Calculated properties

Task: estimate the DFT-r2SCAN result for monoclinic Ag₂La₃LiO₆ (C2/m).
Answer: electron band mass 0.87 m_e

Q: What does DFT (LDA) give for orthorhombic Cd₃Hg₂S₄Te (Imm2)?
A: The V/N is 26 A^3/atom.

Task: estimate the CAM-B3LYP result for monoclinic Bi₂InSbSe₆ (Pm).
Answer: computed band gap Eg 3.4 eV

Task: estimate the r²SCAN+D3(BJ) result for β-indium(II) selenide (uniaxial [112̄0] strain of -1%).
Answer: energy relative to the unstrained structure 0.570 meV per atom and longitudinal stress in uniaxial tension (+) or compression (−) -0.619 GPa

Task: estimate the PBE0 result for NiGa2S4 (C2/m) (-4.5% uniaxial strain along [010]).
Answer: maximum spin magnetic moment on a single atom 1.545 μB

Q: What does HISS give for trigonal Al₂Ni₃PdZr₂ (P3m1)?
A: The D(E) averaged from about 0.2 eV below to about 0.2 eV above EF is 0.484 states/eV per atom.

Q: What does PBEsol+SOC give for cubic MoRuV₂ (Fm3̄m) (remark: doubtful)?
A: The Fermi-surface average of vF is 2.999 10⁵ m/s.

Q: What does DFT-r2SCAN give for tetragonal GeW (P4/nmm)?
A: The minimum optical phonon frequency ω_min at the Γ point (imaginary modes negative) is 142.2 cm-1.